Crystal; Symmetry; Theory; Remark; BaBiO₃–BaPbO₃ mixing energy (C2/m endmembers as reference) [meV/atom]
Ba2BiPbO6; C2/m; revPBE; doubtful: it includes the strain energy of another functional's geometry; -5.321